DFT results

When SrCaYBiO6 (P-1) is calculated with r²SCAN, the εs is 21.9. When US₂O₉ (P1̄) is calculated with r²SCAN, the εs is 6.5. When Hf₃Ca₂S₈ (C2/m) is calculated with r²SCAN, the εs is 18.5. When CoCa₂F₆ (P2₁/c) is calculated with r2SCAN+U and HSE06, the εs is 6.5. When Al2Se3 (Cc) is calculated with r²SCAN, the εs is 8.4. When Mg6Se5S (C2/m) is calculated with r²SCAN, the εs is 17.1. When CaZn2(PO4)2 (P-1) is calculated with r²SCAN, the εs is 7.4. When V₃BaO₈ (P2₁/m) is calculated with PBEsol+U, the εs is 17.4. We ran r2SCAN and r2SCAN+rVV10 on calcium antimonide (Ca₃Sb₂) (P3̄m1) and found that its εs is 14.6. We ran r²SCAN on InScAg₂O₄ (P3̄m1) and found that its εs is 10.5. We ran r2SCAN+U and HSE06 on Ni₂CrO₅B ludwigite and found that its εs is 8.3. We ran r²SCAN on KBBF (KBe₂(BO₃)F₂) (R32) and found that its εs is 5.2.